{"formula": "Ni5Ge(110) surface", "sg": "Cmme", "case": "slab thickness = 4.0 Å", "xc": "PBEsol", "DOS near EF (about ±0.2 eV) [states/eV per atom]": 1.595, "spin polarization near the Fermi level [%]": -62.41, "largest atomic spin magnetic moment [μ_B]": 0.545}
{"formula": "Al4In2PSb5", "sg": "P1", "case": "neutral In-on-Sb antisite (site 3 of 5), 24 atoms per supercell", "xc": "HSE06", "computed highest occupied to lowest unoccupied eigenvalue gap [eV]": 0.000}